{"formula": "tetragonal magnesium orthotitanate", "xc": "r2SCAN", "volume [Å3/atom]": 10.7}
{"formula": "rubidium chromium tin chloride Rb2CrSnCl6", "sg": "I4/m, tetragonal", "xc": "r2SCAN+U+rVV10", "density ρ [g/cc]": 3.27, "energy relative to the most stable decomposition products [meV/atom]": 39}
{"formula": "gadolinium protactinium antimonide GdPa2Sb3", "sg": "P63/mmc, hexagonal", "xc": "PBE", "net magnetization [μB per atom]": 0.84}
{"formula": "strontium iron oxide Sr4Fe4O11", "sg": "Cmmm, orthorhombic", "case": "double counting: following, kelvin: 600", "xc": "PBEsol+DMFT at 600 K, paramagnetic", "paramagnetic DFT+DMFT gap [eV]": 0.4, "largest long-time local moment (z component, paramagnetic DMFT) [Bohr magnetons]": 4.5, "largest single-axis instantaneous local moment from dynamical mean-field theory [Bohr magnetons]": 4.54}
{"formula": "lutetium aluminum fluoride LuAlF6", "sg": "P-31c, trigonal", "xc": "r2SCAN", "net magnetization [μB per atom]": 0.00}
{"formula": "strontium tin bromide Sr5SnBr6", "sg": "C2/m, monoclinic", "xc": "r2SCAN+rVV10", "first-step mass loss due to Br release [%]": 46.3}
{"formula": "Li-Ir-Al compound Li2IrAl", "sg": "F-43m, cubic", "xc": "PBE", "formation energy from the elements [eV atom⁻¹]": -0.47}
{"formula": "strontium zinc chloride SrZnCl4", "sg": "I41/a, tetragonal", "xc": "r2SCAN+rVV10", "volume [Å3/atom]": 24.9}
{"formula": "magnesium carbonate", "sg": "P6322, hexagonal", "xc": "r2SCAN0", "calculated min. direct gap [eV]": 7.52, "density ρ [g/cc]": 2.98, "energy relative to the most stable decomposition products [meV/atom]": 64, "experimental value": "MgCO3 (magnesite, R-3c): density 3.037 g/cm³"}
{"formula": "potassium manganese rhodium sulfide KMnRhS3", "sg": "Cmcm, orthorhombic", "xc": "r2SCAN", "energy gain of the lowest magnetic state found (collinear or noncollinear) over the trial's own order [meV per magnetic atom]": 0.0, "energy gain of noncollinear order at fixed geometry [meV per magnetic atom]": 0.0, "energy gain of noncollinear order over the lowest collinear state [meV per magnetic atom]": 0.0, "noncoplanar energy gain ΔE vs. the lowest collinear or coplanar spin arrangement [meV per magnetic atom]": 0.0, "stabilization energy of the lowest collinear or noncollinear state relative to the ferromagnet [meV per magnetic atom]": 144, "net magnetization μ₀M with unconstrained spin directions [T]": 0.00}
{"formula": "HfNbRh4B4", "sg": "P1", "xc": "r2SCAN", "density ρ [g/cc]": 10.45, "energy relative to the most stable decomposition products [meV/atom]": 32, "cohesion energy [eV atom⁻¹]": 6.64, "DOS at E_F [per eV per atom]": 0.35}
{"formula": "cubic antiperovskite manganese copper nitride", "xc": "PBE", "maximum magnetic moment on an individual atom [Bohr magnetons]": 2.47, "volume magnetization μ_0M [T]": 0.00, "magnitude of the spin polarization at the Fermi level [%]": 0.0, "lowest energy among non-FM spin configurations, referenced to FM [meV per magnetic atom]": -108, "experimental value": "Mn3CuN (tetragonal, P4/mmm): ordered moment 2.85 μB (for Mn, Mn I and II sites, approximate)"}
{"formula": "potassium copper selenide KCuSe", "sg": "P63/mmc, hexagonal", "xc": "r2SCAN+rVV10", "first-step mass loss due to Se release [%]": 21.7}
{"formula": "Tl2Ag2SnS4", "sg": "Ibam", "xc": "r2SCAN", "net magnetization [μB per atom]": 0.00}
{"formula": "manganese iron aluminum silicide Mn11Fe2Al2Si3", "sg": "I-4m2, tetragonal", "xc": "r2SCAN", "formation energy from the elements [eV atom⁻¹]": -0.22}
{"formula": "iron trifluoride", "sg": "Im-3, cubic", "xc": "r2SCAN", "density ρ [g/cc]": 3.51, "energy relative to the most stable decomposition products [meV/atom]": -255, "cohesion energy [eV atom⁻¹]": 4.44, "experimental value": "FeF3 (R-3c): density 3.52 g/cm³ (293 K), cohesive energy 4.25 eV per atom (heats of formation)"}
{"formula": "hafnium iridium boride HfIr3B4", "sg": "P63/m, hexagonal", "xc": "PBE", "formation energy from the elements [eV atom⁻¹]": -0.52}
{"formula": "rhodium cadmium hydride RhCdH", "sg": "P4/mmm, tetragonal", "xc": "r2SCAN", "volume [Å3/atom]": 12.2}
{"formula": "PbThOS2", "sg": "P4/nmm, tetragonal", "xc": "HSE06", "calculated min. direct gap [eV]": 1.71}
{"formula": "LuBi2O4I", "sg": "P4/mmm, tetragonal", "xc": "HSE06", "calculated min. direct gap [eV]": 2.89}
{"formula": "NiAs-type ferrous sulfide", "sg": "P63/mmc, hexagonal", "xc": "r2SCAN", "formation energy from the elements [eV atom⁻¹]": -0.43, "experimental value": "formation enthalpy -22.72 kcal/mol, or -0.4926 eV/atom (NiAs type, 298 K)"}
{"formula": "Y-Fe-Rh compound YFe4Rh2", "sg": "P42/mnm, tetragonal", "xc": "r2SCAN", "volume [Å3/atom]": 15.6}
{"formula": "zirconium osmium chloride Zr4Os3Cl2", "sg": "P-4m2, tetragonal", "xc": "PBE", "formation energy from the elements [eV atom⁻¹]": -0.87}
{"formula": "zavaritskite (bismuth oxide fluoride)", "xc": "PBE", "density ρ [g/cc]": 8.99, "energy relative to the most stable decomposition products [meV/atom]": 11, "cohesion energy [eV atom⁻¹]": 4.06, "experimental value": "density 9.1 g/cm³ (E0_1 type)"}
{"formula": "rubidium potassium oxide RbKO", "sg": "Pnma, orthorhombic", "xc": "HSE06", "calculated band gap [eV]": 3.58}
{"formula": "silver mercury tin sulfide Ag2HgSnS4", "sg": "Pc, monoclinic", "xc": "r2SCAN+rVV10", "modulus of elasticity in shear [GPa]": 12, "Young's modulus E [GPa]": 34}
{"formula": "CaLa2As2I2", "sg": "R-3m, rhombohedral", "xc": "PBE", "net magnetization [μB per atom]": 0.00}
{"formula": "lithium actinium tantalum oxide LiAc2TaO6", "sg": "P21/c, monoclinic", "xc": "HSE06", "net magnetization [μB per atom]": 0.00}
{"formula": "In2SiF6", "sg": "Fm-3m, cubic", "xc": "r2SCAN+rVV10", "formation energy from the elements [eV atom⁻¹]": -2.75}
{"formula": "caesium cadmium bromide", "sg": "Imma, orthorhombic", "xc": "r2SCAN+rVV10", "remark": "the crystal is unstable", "ΔE for Br(s) release [eV per Br atom]": 1.64}
{"formula": "magnesium gold oxide MgAu2O4", "sg": "I41/a, tetragonal", "xc": "r2SCAN", "net magnetization [μB per atom]": 0.00}
{"formula": "Li-Ba-Ca compound LiBaCa", "sg": "P63/mmc, hexagonal", "xc": "r2SCAN", "net magnetization [μB per atom]": 0.24}